The (11-20) facet of GaBNP in P3m1 (7.9 Å slab) was studied in HSE06, where its electron affinity (EA) equals 3.49 eV. A two-dimensional structure of SnTeS4 in Pmn2_1 (3-layer) was studied in HSE06+D3(BJ), where its electron affinity (EA) equals 4.92 eV. Within LAK, the (11-20) facet of ZnAlSbTe in R3m (6.5 Å slab) is found to have an electron affinity (EA) of 4.35 eV. Within TASK, the (100) surface of RhAsP in P21 (16.2 Å film) is found to have an electron affinity (EA) of 4.95 eV. The (11-20) surface of Cd2In2O5 in R3m (5.3 Å film) was studied in HSE06, where its electron affinity (EA) equals 4.31 eV. A two-dimensional structure of SnInS2Br in P2_1/m (2-layer) was studied in r²SCAN+rVV10, where its electron affinity (EA) equals 4.65 eV. Within HSE12, the (010) facet of Rb2Se5 in C2/m (21.2 Å slab) is found to have an electron affinity (EA) of 2.97 eV. Within TASK, the (11-20) facet of ordered Ba0.5Sr0.5Au2 in P6/mmm (4.8 Å slab) is found to have an electron affinity (EA) of 3.58 eV. Within r²SCAN+D3(BJ)-ATM, a sheet of ZrSHBr in R3m (4 layers) (remark: doubtful) is found to have an electron affinity (EA) of 6.97 eV. Within vdW-DF-cx, a two-dimensional structure of ThSe2Cl2 in C2/m (1L) is found to have an electron affinity (EA) of 4.07 eV. The (11-20) facet of ordered BaSe0.5Te0.5 in R-3m (9.5 Å slab) was studied in HSE06, where its electron affinity (EA) equals 1.96 eV. Within HISS, the (001) surface of Mg2GeO4 in Fddd (5.4 Å film) is found to have an electron affinity (EA) of 2.89 eV. Within PBEsol, the (001) surface of cotunnite PbCl2 in Pnma (19.9 Å film) is found to have an electron affinity (EA) of 4.27 eV. The (11-20) surface of GaAl3AsSb3 in P3m1 (8.5 Å film) was studied in r²SCAN, where its electron affinity (EA) equals 3.80 eV. Within HSE06, the (100) surface of Sr2CdSb2 in Cmc21 (4.7 Å film) is found to have an electron affinity (EA) of 3.19 eV. Within HSE06, the (100) facet of AgIBr2 in C2/m (7.4 Å slab) is found to have an electron affinity (EA) of 4.63 eV. Within PBEsol, a two-dimensional structure of UO2F2 is found to have an electron affinity (EA) of 6.46 eV. A two-dimensional structure of AsO2 in Pnma (1L) was studied in rev-vdW-DF2, where its electron affinity (EA) equals 5.47 eV. The (100) facet of Ca2Hf3O8 in C2/m (15.7 Å slab) was studied in LDA, where its electron affinity (EA) equals 0.91 eV. The (100) facet of ordered Ga0.2Al0.8P0.4As0.6 in I-4m2 (7.9 Å slab) was studied in HISS, where its electron affinity (EA) equals 4.04 eV. Within r²SCAN+rVV10, the (11-20) facet of SrIn2SnO6 in R-3 (5.5 Å slab) is found to have an electron affinity (EA) of 4.09 eV. A two-dimensional structure of kermesite (Sb2OS2) (1L) was studied in r²SCAN, where its electron affinity (EA) equals 3.31 eV. The (010) surface of In2MnNiO6 in P21/c (10.6 Å film) was studied in PBEsol+U, where its electron affinity (EA) equals 5.09 eV. Within r²SCAN+rVV10, the (100) facet of HfSe in I4_1md (10.6 Å slab) is found to have an electron affinity (EA) of 4.14 eV.